According to DFT-r2SCAN, an In atom (bonded to 5 O; 2.50 Å from the defect) at an O vacancy holding two H (charge 0; as two H on metals; the missing O was bonded to 3 In; nearest metals In at 1.8 Å, In at 2.3 Å, In at 2.4 Å, In at 3.1 Å and In at 3.3 Å) in amorphous In-Zn mixed oxide with a molar In-to-Zn ratio of 5:1 (remark: such values missed their lab check, which had only other elements; a learned potential made the glass) has an indium-115 quadrupolar coupling C_Q of -169 MHz and a quadrupolar asymmetry of 0.29.

At the HSE06 on r²SCAN geometries level, an In atom (with a share of the trapped electrons; neighbours O at 2.14, 2.15, 2.15 and 2.21 Å; nearest metal In at 2.73 Å; 2.3 Å from the defect) at an O vacancy holding one H (charge -1; as H on metal; the missing O was bonded to 3 In; nearest metals In at 1.7 Å, In at 2.3 Å, In at 2.5 Å, In at 3.0 Å and In at 3.0 Å) in amorphous In-Zn mixed oxide with a molar In-to-Zn ratio of 2:1 (remark: such values missed their lab check, which had only other elements; a learned potential made the glass; the structure isn't a minimum in HSE06; it may ionize in a larger cell; metals trap two of the electrons, and in HSE06 such forms are almost never as stable as charge +1) shows an indium-115 quadrupolar coupling C_Q of -247 MHz and a quadrupolar asymmetry of 0.37.